First-principles data

[PET-OMat-S (machine-learned potential)] CuCrTe2 [P-3m1]: incompressibility = 65 GPa
[MACE-MPA-0 (machine-learned potential)] CsMgCl3 [R-3m]: incompressibility = 19 GPa